First-principles data

formula & space group & system & theory & remark & result \\
\hline
ZrSiO4 & I41/amd & Zr on Si's site & r2SCAN with HSE06 band edges & - & unpaired electrons (charge +3) 1; unpaired electrons (charge +2) 0.00; unpaired electrons (charge 0) 0.00 \\
monoclinic ZrO2 & P21/c & Cu on Zr's site & HSE06 & further charges may be stable & zero phonon line (electron capture at charge -1) 3.93 eV; relaxation energy (electron capture at charge -1) 1.13 eV; mean phonon energy (electron capture at charge -1) 57 meV; classical barrier to nonradiative capture (electron capture at charge -1) 1.73 eV; emission peak if radiative (electron capture at charge -1) 2.80 eV; emission width at 300 K (electron capture at charge -1) 0.67 eV \\
rutile magnesium fluoride & - & S on the F site (SF) & HSE06 & further charges may be stable & transition level above valence band (+3/+1) 2.66 eV; transition level below conduction band (+3/+1) 6.81 eV; transition level above valence band (+1/0) 3.06 eV; transition level below conduction band (+1/0) 6.41 eV; transition level above valence band (0/-1) 5.65 eV; transition level below conduction band (0/-1) 3.82 eV \\
La5Si2Bi2 (001) surface & Cmce & top layer 2 La, then Si & r2SCAN+rVV10 & - & tensile surface stress averaged over directions 0.3 N/m \\